Computed values

Compound, Space group, Theory, Result, lab value
C₁₀H₈CuN₂O₆V₂, "P1̄, triclinic", r2SCAN+rVV10, Cu magnetic moment 0.66 μB, -
FeMnCr, "I4mm, tetragonal", DFT-r2SCAN, Cr magnetic moment -2.33 μB; Mn magnetic moment 3.27 μB; Fe magnetic moment 2.80 μB, -
LaCrAl4, Pmma, DFT-r2SCAN, Cr magnetic moment 2.59 μB, -
CoMg₃₀CaO₃₂, "P4/mmm, tetragonal", r2SCAN+U, Co magnetic moment 2.56 μB, -
ZnZrMg, "I4mm, tetragonal", DFT-r2SCAN, Zr magnetic moment 0.29 μB, -
CaMn7O12, Im-3, r2SCAN+U, O magnetic moment -0.04 μB, -
CaSc3Fe, Pm-3m, DFT-r2SCAN, Sc magnetic moment 0.17 μB; Fe magnetic moment -1.12 μB, -
Na2CoGeO4, Pc, r2SCAN+U, Co magnetic moment 2.50 μB, "Na2CoGeO4 (phase not stated): ordered moment = 3 μB (for Co, 1.2 K)"
InMnCsCl₆, "P312, trigonal", r2SCAN+U+rVV10, Mn magnetic moment 4.50 μB, -
PuCe₂K₂S₆, "C2/m, monoclinic", r2SCAN+rVV10, Ce magnetic moment 0.64 μB; Pu magnetic moment 4.60 μB, -
FeMg₃₀CaO₃₂, "P4/mmm, tetragonal", r2SCAN+U, Fe magnetic moment 3.37 μB, -
Ag₂CoSc₈, "C2/m, monoclinic", DFT-r2SCAN, Co magnetic moment 1.22 μB, -